DFT results

LDA+SOC run on (0 0 1)-oriented rock-salt LaP surface, 12.0 Å thick film (remark: doubtful: it includes the strain energy of another functional's geometry) finished: surface energy per unit area = 0.76 J m-2